First-principles data

Sn₂Zn₂Cu₄Se₇S (space group #1), P = 1.5 GPa / HSEsol / calculated minimum direct band gap: 0.717 eV
HgNa₂SiS₄ (space group #121) / DFT (LDA) / calculated minimum direct band gap: 1.850 eV